With r2SCAN ΔSCF on r2SCAN+rVV10 geometries, we obtain for a surface Co atom (bonded to 9 Co, and to Cl of the adsorbate; 0.1 Å above the adsorbate-free surface's top heavy atom; one of 2 alike) beside intact adsorbed MoO2Cl2 on clean Co(0001) surface (1.19 nm⁻² coverage) (remark: its lab check passed, but had no case like this; partly dissociated, with a bond stretched by over 18%; its calibration, in a metal, may not carry over; at best metastable, as a reacted form is lower; about the mean of a spin-split line) a Co 2p3/2 BE (vs. E_F, one-point calibration to experiment) of 778.24 eV.